Computed values

Ba4RhAsBrCl in P2/m by sX-LDA -> calculated VBM–CBM gap 0.77 eV
Au2CdGeS3Te in Cm by HSE06 hybrid DFT -> calculated VBM–CBM gap 0.64 eV